[r2SCAN+rVV10] Y8Ge3TeSe4 (R-3m): states at Fermi level with spin-orbit coupling = 0.22 per eV per atom